When CuAu-ordered Ga0.5Al0.5As (P-4m2) (uniaxial strain ε = -1.2% along [001]) is calculated with PBEsol, the elastic constant C33 is 106.1 GPa, the elastic constant C44 is 53.36 GPa, the energy relative to the unstrained cell is 0.766 meV/atom, the uniaxial stress, positive in tension is -0.877 GPa, the Poisson's ratio (Hill average) is 0.260 and the longitudinal speed of sound in a polycrystal is 5.302 km/s.
We ran PBEsol on hexagonal YLuCo6B4 (P6/mmm) and found that its elastic constant C33 is 337.7 GPa, its elastic constant C44 is 146.6 GPa, its highest zone-centre vibration of the computed cell is 668.0 cm⁻¹, its energy of mixing from YCo3B2 and LuCo3B2 in the P6/mmm structure is 0.882 meV/atom, its Poisson's ratio (Hill average) is 0.256 and its longitudinal speed of sound in a polycrystal is 6.823 km/s.
When tetragonal Ge3C (P-4m2) is calculated with revPBE, the elastic constant C33 is 156.1 GPa, the elastic constant C44 is 72.45 GPa, the Poisson's ratio (Hill average) is 0.211, the Vickers hardness (empirical estimate) is 8.792 GPa, the longitudinal speed of sound in a polycrystal is 5.523 km/s and the transverse speed of sound in a polycrystal is 3.343 km/s.
When hexagonal CdS (P63mc) is calculated with PBEsol, the elastic constant C33 is 96.82 GPa, the elastic constant C44 is 15.06 GPa, the Poisson's ratio (Hill average) is 0.370, the longitudinal speed of sound in a polycrystal is 4.202 km/s, the transverse speed of sound in a polycrystal is 1.909 km/s and the elastic Debye temperature is 219.6 K. As measured, CdS (hexagonal, P63mc) has a Poisson's ratio of 0.38 (polycrystal, 293 K). As measured, CdS (hexagonal, class 6mm, P63mc) has a transverse speed of sound of 1800 m/s, or 1.8 km/s (piezoelectrically stiffened shear mode v4D). As measured, CdS (hexagonal, point group 6mm, P63mc) has a longitudinal speed of sound of 4500 m/s (single crystal, extensional mode). As measured, CdS (wurtzite, P63mc) has a Debye temperature of 219 K (0 K).